surface reaction CoCl₂(ads) + Al(ads) → AlCl(ads) + CoCl(ads) on Al/Co-terminated CoAl(110)
functional: harmonic transition-state theory on rev-vdW-DF2
remark: this method missed its lab check on barriers; the saddle is only one stage's, and another may be higher; a lower minimum lies just before the saddle; DFT didn't follow the whole path
log10(kf/s⁻¹) at 200 °C, per site at unit coverages: 12.3
log10(kf/s⁻¹) at 300 °C, per site at unit coverages: 12.4
log10(kf/s⁻¹) at 400 °C, per site at unit coverages: 12.4